Relaxed structures from a DFT study of these cases:
- an O vacancy with 2 N in place of 2 O beside it near the interface of amorphous Al2O3 on ZnO(11-20)
- an O vacancy near the interface of amorphous Al2O3 on ZnO(11-20)

They can include metastable forms and reference structures, such as a clean host or a free molecule. Learned potentials proposed many of the starting structures, and made any amorphous part.

A periodic cell (Al50N2O136Zn64, charge +4), relaxed in r2SCAN:
252
Lattice="11.2082 0 0 0 10.4233 0 0 0 24.4161" pbc="T T T"
Zn 7.48 2.614 0.296
O 9.611 1.716 0.628
Zn 3.802 5.138 0.647
O 3.896 7.142 0.554
O 7.542 10.022 0.596
Zn 9.528 10.18 0.573
Zn 1.85 2.593 0.818
O 7.553 4.498 0.848
O 1.858 4.594 0.81
Zn 1.953 7.882 0.753
Zn 7.625 7.903 0.832
O 1.977 9.775 0.838
Zn 3.725 0.036 0.926
O 3.755 2.034 0.876
Zn 9.294 5.207 0.928
O 9.444 7.227 0.868
O 6.707 2.054 2.224
Zn 10.337 2.525 2.25
Zn 4.817 7.792 2.246
Zn 6.718 0.102 2.293
O 4.736 4.64 2.319
Zn 6.625 5.207 2.33
O 4.872 9.78 2.329
O 10.38 9.756 2.318
O 1.018 1.95 2.424
Zn 4.868 2.675 2.39
O 10.407 4.515 2.38
O 1.121 7.179 2.448
O 6.674 7.184 2.387
Zn 10.48 7.803 2.412
Zn 1.017 10.399 2.358
Zn 1.033 5.227 2.49
Zn 9.485 0.002 3.913
O 9.471 1.972 3.927
Zn 7.618 2.635 3.856
O 3.935 7.212 3.926
O 2.063 9.815 3.949
O 7.627 9.795 3.888
Zn 3.933 10.418 3.946
O 3.926 1.976 3.969
Zn 2.054 2.587 3.961
O 2.056 4.562 4.007
O 7.596 4.605 3.972
Zn 3.898 5.239 3.983
Zn 9.471 5.184 3.983
O 9.498 7.16 3.995
Zn 7.641 7.814 3.971
Zn 2.078 7.85 4.001
Zn 6.75 0.009 5.528
O 6.747 1.988 5.527
Zn 10.471 2.598 5.493
Zn 4.886 7.818 5.543
O 4.895 9.792 5.532
O 10.479 9.786 5.495
Zn 1.128 0.004 5.551
O 1.124 1.974 5.585
Zn 4.884 2.62 5.559
O 4.866 4.596 5.579
O 10.477 4.572 5.559
Zn 1.13 5.209 5.612
Zn 6.729 5.221 5.614
O 1.145 7.184 5.605
O 6.746 7.194 5.614
Zn 10.487 7.81 5.555
Zn 3.977 0.002 7.143
O 9.564 1.968 7.133
Zn 2.115 2.612 7.147
Zn 7.706 2.609 7.125
O 2.121 9.786 7.117
O 7.712 9.789 7.125
Zn 9.567 10.421 7.106
O 3.979 1.98 7.186
O 2.116 4.583 7.19
O 7.692 4.586 7.223
Zn 3.978 5.215 7.227
Zn 9.559 5.208 7.167
O 3.991 7.19 7.189
O 9.572 7.179 7.176
Zn 2.125 7.814 7.186
Zn 7.711 7.812 7.209
Zn 1.202 0.006 8.72
Zn 10.544 2.598 8.695
Zn 10.564 7.809 8.738
O 4.962 9.791 8.719
O 10.555 9.784 8.691
Zn 6.812 10.42 8.749
O 1.2 1.982 8.787
O 6.825 1.977 8.782
Zn 4.963 2.62 8.758
O 4.945 4.59 8.834
O 10.535 4.568 8.761
Zn 1.2 5.202 8.812
O 1.214 7.178 8.822
Zn 4.964 7.817 8.781
Zn 6.803 5.21 8.87
O 6.831 7.183 8.872
Zn 4.044 0.036 10.309
O 9.607 1.958 10.344
Zn 2.244 2.633 10.302
Zn 9.58 5.199 10.331
O 2.209 9.763 10.252
Zn 9.61 10.403 10.258
O 4.1 2.018 10.416
Zn 7.746 2.629 10.36
O 2.196 4.602 10.391
O 4.118 7.168 10.432
O 9.628 7.171 10.354
Zn 2.263 7.794 10.354
O 7.764 9.768 10.353
O 7.715 4.601 10.547
Zn 4.085 5.193 10.501
Zn 7.766 7.793 10.473
Zn 10.693 2.6 11.791
O 1.297 1.855 11.937
O 10.662 4.555 11.895
Zn 10.623 7.721 11.934
O 4.996 9.771 11.887
O 10.659 9.767 11.874
Zn 1.388 10.291 11.929
Zn 6.838 10.33 11.998
O 6.881 1.949 12.065
Zn 4.946 2.648 12.114
Zn 1.354 5.226 12.084
O 1.359 7.251 12.091
Zn 4.986 7.762 12.103
O 5.026 4.647 12.21
Zn 6.923 5.172 12.311
O 6.915 7.185 12.322
O 2.575 4.165 13.216
O 2.687 9.494 13.183
O 3.742 1.627 13.311
O 8.152 9.506 13.252
Al 9.739 10.206 13.309
O 9.478 1.602 13.378
Al 2.191 2.46 13.386
Al 9.957 5.181 13.426
O 3.8 6.864 13.415
Al 7.849 2.401 13.476
N 8.288 4.188 13.472
N 9.682 7.069 13.538
Al 2.315 7.827 13.523
Al 4.212 10.351 13.454
Al 7.979 7.766 13.65
Al 3.984 5.1 13.752
O 0.418 5.503 14.207
O 0.692 2.857 14.31
O 5.553 9.94 14.44
O 10.987 0.01 14.551
Al 10.696 1.744 14.748
O 9.141 4.327 14.82
O 6.97 1.864 14.889
O 4.864 4.026 14.852
Al 11.008 7.019 14.882
O 1.196 8.13 14.928
Al 1.285 4.357 15.361
O 7.554 7.54 15.397
Al 6.803 0.113 15.451
O 2.86 5.507 15.536
O 2.192 0.469 15.765
Al 0.935 9.752 15.754
O 8.56 10 15.844
Al 6.095 3.111 15.923
O 6.76 4.85 16.231
O 9.925 2.05 16.28
O 2.262 3.133 16.276
Al 3.758 4.041 16.315
Al 6.378 6.58 16.387
O 10.235 7.169 16.419
O 4.946 7.624 16.372
Al 9.605 3.802 16.538
O 11.155 4.641 16.548
Al 8.842 8.254 16.463
O 4.595 2.499 16.84
Al 3.021 1.48 16.968
Al 3.433 6.648 16.992
Al 9.503 0.492 17.093
O 6.256 10.411 17.117
O 10.965 9.857 17.197
O 7.173 2.729 17.352
O 4.397 5.22 17.548
O 1.669 6.68 17.613
Al 4.912 9.037 17.69
O 3.777 10.372 17.841
Al 7.226 4.582 17.944
Al 0.07 5.918 17.885
O 9.003 4.44 18.079
O 7.058 6.534 18.05
O 8.796 8.665 18.147
Al 6.923 1.225 18.239
O 3.728 7.802 18.425
O 8.634 0.813 18.57
O 2.083 1.535 18.584
Al 10.762 8.971 18.819
Al 7.461 7.957 19.039
O 2.71 4.078 19.083
O 0.237 4.618 19.13
O 10.666 7.18 19.107
Al 2.151 7.547 19.1
Al 1.236 2.996 19.201
Al 4.412 4.465 19.156
O 6.027 8.997 19.2
O 1.41 9.141 19.235
Al 2.679 10.415 19.214
O 10.775 2.284 19.346
O 6.152 4.097 19.283
Al 9.866 3.874 19.627
O 6.219 1.397 19.938
Al 9.603 1.223 20.142
O 8.563 2.735 20.323
O 10.23 9.895 20.256
O 2.043 6.543 20.484
Al 5.631 10.18 20.479
Al 6.888 3.062 20.55
Al 9.781 6.846 20.631
O 8.084 7.56 20.615
O 3.819 10.207 20.661
Al 2.343 4.745 20.817
O 4.171 4.691 20.907
O 9.475 5.124 20.893
O 1.551 3.08 20.997
O 6.851 4.327 21.831
O 10.961 7.519 21.793
O 6.585 9.579 21.857
O 10.099 1.171 22.019
Al 10.804 9.91 21.979
O 1.317 0.115 22.055
Al 5.28 5.033 22.201
O 5.419 6.79 22.218
Al 1.548 7.048 22.157
Al 7.065 7.699 22.192
Al 1.573 1.919 22.262
Al 3.075 10.059 22.34
Al 8.613 4.87 22.471
O 1.89 5.266 22.485
O 2.869 8.219 22.565
O 3.25 1.545 22.729
O 8.41 6.669 22.893
O 8.708 3.256 23.171
Al 10.088 2.253 23.419
Al 4.519 7.882 23.43
O 10.102 9.164 23.446
O 0.642 2.708 23.592
O 4.636 4.118 23.591
O 10.288 5.216 23.618
Al 10.171 7.302 23.559
O 4.464 9.768 23.578
Al 6.318 10.112 23.609
O 6.087 1.52 23.661
Al 4.513 2.343 23.692
Al 0.832 5.049 23.832
O 6.343 8.211 23.868
O 0.802 6.949 23.959

A periodic cell (Al50N2O136Zn64, charge +4), relaxed in r2SCAN:
252
Lattice="11.2082 0 0 0 10.4233 0 0 0 24.4161" pbc="T T T"
Zn 7.491 2.637 0.295
O 9.607 1.731 0.624
Zn 3.809 5.141 0.639
O 3.918 7.144 0.554
O 7.541 10.028 0.609
Zn 9.53 10.19 0.592
Zn 1.854 2.602 0.837
O 7.548 4.525 0.834
O 1.854 4.6 0.813
Zn 1.967 7.885 0.769
Zn 7.614 7.918 0.834
O 3.768 2.059 0.891
Zn 9.294 5.221 0.934
O 9.438 7.243 0.863
O 1.993 9.784 0.853
Zn 3.739 0.057 0.951
O 6.714 2.069 2.242
Zn 6.722 0.116 2.304
Zn 10.335 2.525 2.264
O 4.737 4.65 2.319
Zn 6.631 5.212 2.337
Zn 4.817 7.797 2.26
O 10.378 9.764 2.342
O 1.02 1.954 2.44
Zn 4.874 2.685 2.416
O 10.399 4.523 2.391
O 6.679 7.194 2.4
Zn 10.465 7.806 2.433
O 4.875 9.786 2.356
Zn 1.022 10.396 2.376
Zn 1.03 5.233 2.497
O 1.113 7.187 2.461
Zn 7.628 2.644 3.874
O 3.921 7.217 3.933
O 7.632 9.799 3.892
Zn 9.493 0 3.954
O 3.919 1.98 3.986
O 9.482 1.976 3.956
Zn 2.041 2.584 3.999
O 2.045 4.563 4.021
O 7.599 4.616 3.986
Zn 3.889 5.242 3.983
Zn 9.477 5.191 4.009
O 9.502 7.171 4.04
Zn 2.057 7.85 4.032
Zn 7.64 7.817 3.995
O 2.047 9.819 3.99
Zn 3.919 10.421 3.964
Zn 6.742 0.017 5.519
O 6.748 1.998 5.547
Zn 10.47 2.596 5.539
Zn 4.875 7.82 5.55
Zn 1.118 0.002 5.604
O 1.128 1.977 5.641
Zn 4.878 2.622 5.578
O 4.864 4.599 5.575
O 10.467 4.576 5.596
Zn 1.125 5.208 5.633
Zn 6.729 5.224 5.632
O 1.128 7.186 5.643
O 6.74 7.2 5.645
Zn 10.465 7.81 5.635
O 4.884 9.796 5.55
O 10.468 9.789 5.552
Zn 7.72 2.619 7.138
O 7.712 9.788 7.096
Zn 3.952 0.001 7.153
O 3.973 1.978 7.207
O 9.579 1.97 7.194
Zn 2.104 2.601 7.232
O 2.11 4.575 7.211
O 7.695 4.596 7.244
Zn 3.971 5.215 7.217
Zn 9.563 5.217 7.216
O 3.962 7.192 7.188
Zn 2.087 7.811 7.242
O 2.095 9.79 7.191
Zn 9.572 10.411 7.189
O 9.561 7.191 7.287
Zn 7.695 7.817 7.255
Zn 6.797 0.018 8.687
O 4.942 9.799 8.736
Zn 1.178 0.004 8.807
O 6.842 1.998 8.81
Zn 4.967 2.611 8.773
Zn 10.555 2.603 8.766
O 4.973 4.582 8.804
O 10.52 4.58 8.819
Zn 1.191 5.191 8.825
Zn 4.951 7.824 8.761
O 10.542 9.769 8.779
O 1.215 1.986 8.907
Zn 6.826 5.223 8.903
O 1.156 7.169 8.874
O 6.818 7.195 8.939
Zn 10.501 7.799 8.906
O 7.812 9.742 10.207
Zn 3.982 0.024 10.311
Zn 7.836 2.698 10.334
O 3.982 7.146 10.347
O 9.658 1.942 10.419
O 4.091 2.001 10.432
O 2.204 4.569 10.386
Zn 4.078 5.167 10.428
Zn 9.64 5.201 10.45
Zn 2.129 7.825 10.426
O 2.146 9.791 10.386
Zn 9.659 10.365 10.419
Zn 2.221 2.595 10.487
O 7.753 4.657 10.588
O 9.642 7.179 10.638
Zn 7.761 7.802 10.564
Zn 6.88 0.063 11.71
O 5.057 9.768 11.842
Zn 10.798 2.371 11.898
O 10.717 4.416 11.907
Zn 4.861 7.727 11.932
O 6.92 2.028 12.009
Zn 1.339 5.237 12.02
O 10.623 9.821 12.045
Zn 5.005 2.619 12.063
O 5.097 4.627 12.12
Zn 1.339 10.272 12.136
O 1.314 7.25 12.206
O 1.444 1.835 12.27
Zn 10.521 7.79 12.277
Zn 7.046 5.213 12.401
O 6.741 7.229 12.372
O 7.974 9.618 13.047
O 2.55 4.19 13.196
O 2.801 9.432 13.22
O 3.967 1.574 13.408
O 3.833 6.812 13.411
Al 4.33 10.27 13.426
O 9.382 1.46 13.475
Al 7.842 2.341 13.486
N 8.346 4.141 13.583
Al 10.216 4.502 13.614
Al 4.063 5.052 13.553
Al 2.367 7.79 13.593
Al 2.445 2.469 13.703
Al 9.646 9.917 13.658
Al 7.014 8.336 13.758
O 0.103 3.167 14.235
O 0.291 5.63 14.193
N 9.875 8.093 14.17
O 5.746 9.613 14.366
O 0.005 0.123 14.587
Al 10.562 1.71 14.798
O 6.786 1.869 14.815
O 4.819 4.074 14.8
O 9.026 4.427 15.003
Al 11.132 7.108 15.031
O 1.401 8.101 15.091
Al 1.202 4.419 15.253
O 7.38 7.507 15.295
Al 6.831 0.174 15.416
O 2.296 2.97 15.48
O 8.592 10.087 15.532
O 2.665 5.488 15.658
O 2.481 0.284 15.842
Al 1.06 9.771 15.784
Al 6.041 3.153 15.909
Al 8.959 8.059 15.997
Al 3.645 4.032 16.181
O 6.684 4.846 16.227
O 9.866 1.912 16.38
Al 6.302 6.561 16.393
O 4.874 7.63 16.368
O 10.271 6.887 16.526
Al 9.684 3.677 16.613
O 0.069 4.475 16.632
O 4.472 2.54 16.813
O 6.254 0.039 17.041
Al 3.368 6.624 17.01
Al 9.389 0.159 17.12
Al 3.219 1.272 17.058
O 11.056 9.787 17.207
O 7.112 2.719 17.315
O 4.365 5.186 17.459
O 1.652 6.754 17.699
O 8.69 8.759 17.653
Al 4.947 8.948 17.749
Al 7.239 4.591 17.91
Al 0.04 5.942 17.887
O 7.072 6.541 18.011
O 3.922 10.347 18.042
O 9.008 4.405 18.078
Al 6.931 1.23 18.226
O 2.133 1.534 18.537
O 3.819 7.711 18.497
O 8.607 0.754 18.591
Al 7.592 8.027 18.853
Al 11.02 9.006 18.862
O 2.683 4.087 19.001
Al 4.396 4.462 19.087
O 10.623 7.277 19.104
Al 1.234 3.007 19.191
O 6.145 4.112 19.242
O 0.231 4.672 19.186
Al 2.249 7.539 19.17
O 6.129 9.037 19.157
Al 2.752 0.053 19.348
O 10.787 2.311 19.34
O 1.558 9.158 19.324
Al 9.867 3.903 19.644
O 6.216 1.424 19.915
Al 9.613 1.234 20.113
O 10.309 9.922 20.206
O 8.568 2.744 20.305
Al 6.89 3.091 20.52
O 2.058 6.54 20.525
O 8.13 7.67 20.494
Al 5.688 10.196 20.464
Al 9.777 6.904 20.64
O 3.886 10.234 20.743
Al 2.333 4.74 20.799
O 4.16 4.683 20.851
O 9.461 5.169 20.879
O 1.603 3.048 20.971
O 6.85 4.351 21.801
O 10.989 7.576 21.79
O 6.622 9.61 21.849
O 1.341 0.126 22.041
O 10.099 1.163 22
Al 10.825 9.906 21.971
Al 5.269 5.052 22.15
Al 7.08 7.743 22.115
O 5.428 6.812 22.168
Al 1.561 7.049 22.19
Al 1.583 1.93 22.276
Al 3.097 10.07 22.401
Al 8.617 4.897 22.457
O 1.872 5.243 22.48
O 2.886 8.227 22.584
O 3.247 1.551 22.773
O 8.445 6.728 22.795
O 8.715 3.277 23.15
Al 10.075 2.252 23.405
Al 4.553 7.883 23.43
O 10.122 9.19 23.455
O 0.631 2.728 23.584
O 4.632 4.14 23.556
O 10.275 5.253 23.611
Al 10.18 7.326 23.558
O 4.489 9.771 23.61
Al 6.337 10.122 23.614
O 6.098 1.534 23.67
Al 4.527 2.365 23.703
Al 0.819 5.039 23.833
O 6.374 8.211 23.829
O 0.815 6.952 23.963

A periodic cell (Al50N2O136Zn64), relaxed in r2SCAN:
252
Lattice="11.2082 0 0 0 10.4233 0 0 0 24.4161" pbc="T T T"
Zn 7.526 2.716 0.261
O 3.941 7.175 0.525
O 9.712 1.735 0.584
Zn 3.833 5.175 0.617
O 7.573 10.068 0.593
Zn 9.571 10.204 0.585
O 7.549 4.633 0.689
Zn 1.876 2.632 0.797
O 1.874 4.626 0.75
O 9.484 7.288 0.845
Zn 1.984 7.924 0.769
Zn 7.65 7.951 0.834
O 1.993 9.827 0.801
Zn 3.738 0.086 0.943
O 3.793 2.095 0.852
Zn 9.31 5.26 0.944
O 6.735 2.112 2.178
Zn 6.643 5.235 2.249
Zn 6.737 0.155 2.303
Zn 10.353 2.542 2.254
O 4.734 4.675 2.286
Zn 4.83 7.833 2.267
O 4.883 9.824 2.341
O 10.385 9.787 2.343
O 1.046 1.985 2.389
Zn 4.892 2.709 2.402
O 10.41 4.541 2.377
O 1.131 7.203 2.435
O 6.688 7.232 2.365
Zn 10.483 7.833 2.447
Zn 1.034 10.419 2.354
Zn 1.038 5.251 2.462
O 3.913 2 3.947
O 9.477 1.994 3.922
Zn 7.618 2.658 3.854
O 7.585 4.631 3.912
O 3.917 7.241 3.918
O 7.612 9.826 3.901
Zn 3.909 0.014 3.967
Zn 9.481 0.016 3.958
Zn 2.034 2.603 3.982
O 2.025 4.583 4.001
Zn 9.46 5.2 4.006
Zn 3.874 5.264 3.955
O 9.491 7.182 4.016
Zn 7.625 7.841 3.982
Zn 2.049 7.867 4.034
O 2.034 9.837 3.981
Zn 6.707 0.021 5.545
O 6.713 2.001 5.501
Zn 10.432 2.607 5.537
Zn 6.691 5.234 5.546
Zn 1.086 0.008 5.596
O 1.094 1.986 5.593
Zn 4.846 2.63 5.57
O 4.817 4.612 5.555
O 10.428 4.585 5.602
Zn 1.084 5.215 5.621
O 1.105 7.195 5.629
O 6.706 7.213 5.607
Zn 4.839 7.833 5.572
Zn 10.437 7.812 5.63
O 4.841 9.809 5.572
O 10.43 9.792 5.562
Zn 7.655 2.599 7.133
O 7.643 4.577 7.134
Zn 3.898 0.004 7.188
O 3.912 1.984 7.173
O 9.523 1.966 7.165
Zn 2.042 2.602 7.209
O 2.03 4.58 7.22
Zn 3.891 5.219 7.19
O 3.916 7.2 7.201
Zn 7.656 7.822 7.225
O 2.033 9.792 7.197
O 7.642 9.797 7.152
Zn 9.513 10.41 7.198
Zn 9.51 5.193 7.251
O 9.519 7.174 7.253
Zn 2.039 7.816 7.253
Zn 6.709 5.224 8.74
O 1.128 1.964 8.838
O 6.742 1.956 8.76
Zn 4.883 2.603 8.775
Zn 10.467 2.597 8.775
O 4.846 4.584 8.787
Zn 4.867 7.823 8.819
O 10.44 9.737 8.799
O 4.842 9.796 8.792
Zn 1.086 10.404 8.818
Zn 6.716 10.401 8.785
O 10.446 4.57 8.869
Zn 1.109 5.176 8.862
O 1.135 7.159 8.884
O 6.739 7.201 8.867
Zn 10.457 7.755 8.888
O 7.627 4.608 10.317
O 9.528 1.924 10.365
O 3.986 1.974 10.394
Zn 2.116 2.576 10.437
Zn 7.682 2.649 10.35
O 2.098 4.565 10.445
Zn 3.966 5.197 10.43
O 2.026 9.746 10.393
O 7.654 9.702 10.37
Zn 3.877 10.412 10.402
Zn 9.504 10.369 10.416
O 9.572 7.085 10.537
O 4.006 7.179 10.47
Zn 7.698 7.726 10.504
Zn 2.122 7.782 10.464
Zn 9.515 5.067 10.584
O 6.776 1.933 11.985
Zn 10.579 2.324 11.964
O 4.861 9.782 11.991
Zn 6.719 10.365 11.957
O 1.285 1.84 12.086
Zn 4.879 2.554 12.072
O 10.606 4.335 12.079
O 4.897 4.587 12.094
Zn 1.182 5.124 12.123
Zn 6.863 5.135 12.144
Zn 4.919 7.79 12.138
Zn 10.478 7.774 12.124
O 10.416 9.806 12.051
Zn 1.134 10.286 12.114
O 1.216 7.154 12.189
O 6.851 7.199 12.331
N 8.106 4.289 13.236
O 2.552 9.437 13.215
O 9.311 1.528 13.403
O 3.686 1.651 13.352
Al 7.773 2.526 13.396
O 2.418 4.229 13.417
O 3.721 6.821 13.422
O 7.665 9.613 13.485
Al 3.993 5.064 13.594
Al 2.223 7.768 13.562
Al 4.037 10.35 13.58
Al 2.128 2.436 13.668
Al 9.823 4.471 13.774
Al 7.808 7.809 13.754
Al 9.528 9.929 13.79
N 9.653 7.908 13.909
O 0.522 2.829 14.353
O 0.065 5.459 14.378
O 11.089 0.12 14.547
O 6.782 1.887 14.725
O 5.271 9.964 14.675
Al 10.386 1.797 14.894
O 4.926 4.244 14.851
Al 10.878 7.066 14.977
O 1.18 8.04 15.022
Al 6.863 0.079 15.17
O 9.536 3.476 15.249
Al 1.284 4.333 15.282
O 7.431 7.237 15.399
O 8.692 10.338 15.529
O 2.421 0.294 15.719
O 2.728 5.519 15.725
Al 0.991 9.774 15.681
O 2.502 2.961 15.754
Al 6.145 3.097 15.858
Al 3.779 4.119 16.241
O 4.906 7.625 16.265
O 6.871 4.724 16.365
Al 6.166 6.364 16.483
O 10.229 6.669 16.585
O 10.34 1.651 16.697
Al 8.629 7.371 16.73
Al 3.166 1.468 16.81
O 4.652 2.658 16.888
Al 10.132 3.389 16.889
O 0.407 4.366 16.891
O 6.445 10.276 16.949
Al 3.423 6.733 16.959
Al 9.511 0.05 17.107
O 11.158 9.608 17.186
O 7.246 2.476 17.275
O 4.605 5.38 17.452
Al 5.049 9.117 17.478
O 1.751 6.835 17.743
O 3.998 0.077 17.827
O 8.814 8.78 17.776
Al 7.485 4.114 17.87
O 7.294 6.796 17.887
Al 0.221 5.91 17.961
O 9.213 4.287 18.145
Al 7.01 1.015 18.197
O 2.178 1.591 18.413
O 3.931 7.901 18.39
O 8.699 0.677 18.635
O 2.817 4.156 18.842
Al 7.589 8.228 18.948
Al 11.137 8.978 18.851
Al 4.55 4.46 19.011
Al 1.366 3.038 19.099
O 10.688 7.254 19.117
O 6.145 9.2 19.147
Al 2.87 0.131 19.162
O 6.308 4.087 19.197
Al 2.427 7.665 19.157
O 1.667 9.237 19.314
O 10.898 2.375 19.373
O 0.411 4.74 19.399
Al 9.999 3.931 19.774
O 6.303 1.442 19.911
Al 9.705 1.231 20.073
O 10.429 9.918 20.192
O 8.666 2.751 20.312
Al 6.986 3.074 20.534
O 2.222 6.643 20.49
O 8.152 7.734 20.527
Al 5.702 10.273 20.485
Al 9.802 6.942 20.646
Al 2.361 4.811 20.659
O 3.908 10.313 20.665
O 4.235 4.728 20.753
O 1.816 3.04 20.863
O 9.479 5.215 20.913
O 6.881 4.358 21.79
O 11.043 7.603 21.765
O 6.639 9.647 21.853
O 10.148 1.165 21.967
Al 10.895 9.924 21.96
O 1.387 0.172 22.051
Al 5.299 5.074 22.102
Al 1.617 7.083 22.145
Al 7.106 7.779 22.145
Al 1.665 1.979 22.205
O 5.465 6.836 22.157
Al 3.136 10.114 22.35
O 1.847 5.262 22.356
Al 8.647 4.929 22.516
O 2.938 8.272 22.539
O 3.311 1.582 22.732
O 8.478 6.773 22.797
O 8.778 3.283 23.112
Al 10.126 2.262 23.365
Al 4.581 7.923 23.419
O 10.176 9.208 23.436
O 0.68 2.799 23.48
O 4.628 4.176 23.498
O 6.131 1.577 23.624
O 10.305 5.307 23.598
Al 10.238 7.346 23.557
O 4.518 9.811 23.582
Al 6.364 10.165 23.618
Al 4.563 2.401 23.678
Al 0.85 5.051 23.759
O 6.393 8.246 23.827
O 0.887 6.972 23.913
